Computed values

Within DFT-r2SCAN, LiV<sub>4</sub>TlC<sub>42</sub>S<sub>8</sub> in P1, no. 1 is found to have a B<sub>0</sub> of 88 GPa.
Within r²SCAN+U, Rb<sub>3</sub>Li<sub>4</sub>TlCo<sub>6</sub>W<sub>4</sub>O<sub>22</sub> in P1, no. 1 is found to have a B<sub>0</sub> of 44 GPa.
Within r²SCAN+U, Fe<sub>3</sub>In<sub>2</sub>GaO<sub>9</sub> in P6<sub>3</sub>/mcm, no. 193 is found to have a B<sub>0</sub> of 192 GPa.
YMgCuAs<sub>2</sub> in P3m1, no. 156 was studied in r²SCAN+rVV10, where its B<sub>0</sub> equals 77 GPa.
Sr2CaY2Fe2Nb2As2N6S in I4/mmm was studied in DFT-r2SCAN, where its B<sub>0</sub> equals 98 GPa.
ZrTi<sub>3</sub>Cr<sub>2</sub>Mn<sub>6</sub> in P3m1, no. 156 was studied in DFT-r2SCAN, where its B<sub>0</sub> equals 60 GPa.
Within DFT-r2SCAN, Li<sub>3</sub>Be<sub>2</sub>(PO<sub>4</sub>)F<sub>4</sub> in P-4, no. 81 is found to have a B<sub>0</sub> of 61 GPa.
Within r²SCAN+U, Ba<sub>3</sub>Ni<sub>2</sub>SeO<sub>9</sub> in P3m1, no. 156 is found to have a B<sub>0</sub> of 104 GPa.
Within DFT-r2SCAN, ZrOsSi in P-62m, no. 189 is found to have a B<sub>0</sub> of 225 GPa.
copper manganite (CuMn<sub>2</sub>O<sub>4</sub>) in P-1, no. 2 was studied in r²SCAN+U, where its B<sub>0</sub> equals 145 GPa. In the lab, CuMn2O4 (Fd-3m) shows a bulk modulus of 198 GPa.
vanadium(II) oxide (VO) in P6<sub>3</sub>/mmc, no. 194 was studied in r²SCAN+U, where its B<sub>0</sub> equals 183 GPa.
Within DFT-r2SCAN, MoRu3 in P-6m2 is found to have a B<sub>0</sub> of 315 GPa.
Within DFT-r2SCAN, ScVGe in P4/nmm is found to have a B<sub>0</sub> of 121 GPa.
Within DFT-r2SCAN, La<sub>2</sub>MoO<sub>6</sub> in P-3m1, no. 164 is found to have a B<sub>0</sub> of 172 GPa.
CoNi<sub>5</sub>Si<sub>3</sub> in Pnma, no. 62 was studied in DFT-r2SCAN, where its B<sub>0</sub> equals 213 GPa.
Within DFT-r2SCAN, SrCaS2 in R-3m is found to have a B<sub>0</sub> of 57 GPa.
CdFe<sub>2</sub>S<sub>4</sub> in I-42m, no. 121 was studied in r²SCAN+rVV10, where its B<sub>0</sub> equals 43 GPa.
LiAgFeNbO<sub>5</sub> in Pca2<sub>1</sub>, no. 29 was studied in DFT-r2SCAN, where its B<sub>0</sub> equals 110 GPa.
Within DFT-r2SCAN, LaRhAl4Si2 in P4/mmm is found to have a B<sub>0</sub> of 106 GPa.
Rb2CuPd2S4 in Fmmm was studied in r²SCAN+rVV10, where its B<sub>0</sub> equals 30 GPa.
lithium cobalt arsenate in No. 62 was studied in r²SCAN+U, where its B<sub>0</sub> equals 93 GPa.
Within r²SCAN+rVV10, Li<sub>2</sub>BeGeO<sub>4</sub> in Pc, no. 7 is found to have a B<sub>0</sub> of 111 GPa.
NaMo<sub>3</sub>Se<sub>3</sub> in P6<sub>3</sub>/m, no. 176 was studied in r²SCAN+rVV10, where its B<sub>0</sub> equals 47 GPa.
Er<sub>2</sub>CrFe<sub>2</sub>Ge<sub>5</sub> in Ibam, no. 72 was studied in DFT-r2SCAN, where its B<sub>0</sub> equals 99 GPa.
ZrWC<sub>2</sub> in R-3m, no. 166 was studied in DFT-r2SCAN, where its B<sub>0</sub> equals 306 GPa.
Sc<sub>4</sub>Pt<sub>7</sub>Ge<sub>6</sub> in Im-3m, no. 229 was studied in DFT-r2SCAN, where its B<sub>0</sub> equals 157 GPa.
Al2Sb3F15 in R3 was studied in DFT-r2SCAN, where its B<sub>0</sub> equals 33 GPa.
Within DFT-r2SCAN, NiAs-type IrSn in P63/mmc is found to have a B<sub>0</sub> of 173 GPa.
Fe<sub>5</sub>Al<sub>6</sub>Si<sub>2</sub> in I-43m, no. 217 was studied in DFT-r2SCAN, where its B<sub>0</sub> equals 137 GPa.
tantalum monoarsenide (TaAs) in P-6m2, no. 187 was studied in DFT-PBEsol, where its B<sub>0</sub> equals 188 GPa.
Within DFT-r2SCAN, ZrFeSi in Pnma, no. 62 is found to have a B<sub>0</sub> of 152 GPa.
C15 ScFe<sub>2</sub> was studied in DFT-r2SCAN, where its B<sub>0</sub> equals 113 GPa.